| Crystal | Space group | System | Theory | Remark | Result |
|---|---|---|---|---|---|
| 4H-SiC | P63mc | B on C's site next to a vacancy of Si, on the hexagonal site of Si and the quasi-cubic site of C, net spin 2 μB at charge -1 and 1 μB at charge -2 | HISS | the same atoms are lower as another defect | configuration coordinate displacement ΔQ for the -1/-2 transition 0.90 amu^½ Å; maximum displacement of any atom between the q = -1 and q = -2 geometries 0.07 Å |
| α-quartz silicon(IV) oxide | P3221, no. 154 | C_Si–Al_Si center, spin magnetic moments of 1 and 0 μB in charge states 0 and -1, respectively | HISS | - | configuration coordinate displacement ΔQ for the 0/-1 transition 5.99 amu^½ Å; maximum displacement of any atom between the q = 0 and q = -1 geometries 0.69 Å |
| α-Al2O3 | R-3c | Hg on Al's site, net spin 1 μB at charge -2 and 0 μB at charge -3 | HSE06 | - | configuration coordinate displacement ΔQ for the -2/-3 transition 2.48 amu^½ Å; maximum displacement of any atom between the q = -2 and q = -3 geometries 0.15 Å |
| monoclinic hafnium(IV) oxide | - | N_O–N_O center, at O sites with 4 Hf neighbors (average 2.20 Å) and 4 Hf neighbors (average 2.20 Å), spin moment 0 μB in the 0 charge state and 1 μB in the -1 charge state, with the 0 charge state in a metastable structure | r²SCAN | one charge is never the lowest (negative U) | configuration coordinate displacement ΔQ for the 0/-1 transition 4.94 amu^½ Å; maximum displacement of any atom between the q = 0 and q = -1 geometries 0.43 Å |